1. TaMo2 (space group Fd-3m): DFT (r2SCAN) volume 16.9 Å³ per atom
2. CaHg (space group Cmcm, orthorhombic): DFT-PBEsol volume 27.3 Å³ per atom